Simulation summary

Formula & Symmetry & Functional & Formation energy of a 5 nm nanoparticle from MLIP-relaxed slabs (no DFT relaxation) [eV per atom] \\
\hline
CaPd2Ge2 & I4/mmm & r2SCAN, with faces that a learned potential relaxed and DFT didn't & -0.554 \\